## Pca2_1 Hf0.5Zr0.5O2 (111) slab in vacuum (5 cation layers), polar along c, Hf and Zr ordered in alternate layers, positive face with 2 adsorbed H2O minus 1 H⁺, negative face with 2 adsorbed H2O plus 1 H⁺, all per 45 Å²
r2SCAN+rVV10 results
remark: not checked against measurements
surface stress along the 7.14 Å cell edge (tensile positive): 2.45 N/m
surface stress in the in-plane direction orthogonal to the 7.14 Å edge of the surface cell (positive values tensile): 1.40 N/m
unsigned shear surface stress along the cell's 7.14 Å side: 0.49 N/m